Computed values

r²SCAN+rVV10 gives a (111)-oriented TlLa₃O surface (space group Pm3̄m, #221) an E_surf of 1.2 J m⁻².
r²SCAN+rVV10 predicts that a (100)-oriented sulvanite NbCu₃Te₄ surface (space group P4̄3m, #215) (another cut of the same face) (remark: may be polar) has an E_surf of 0.7 J m⁻².
r2SCAN predicts that CeMoO4 (space group C2/c) has a net spin moment of 0.3 μB per atom.
r²SCAN+rVV10 gives the (001) surface of Ba2Ho(BO3)2Cl (space group P21/m) (atoms: as cut, against: CdTe) (remark: 4f levels left out) an E_vac − E_VBM (semilocal DFT) of 4.01 eV and a CBM depth below vacuum (semi-local functional) of -0.70 eV.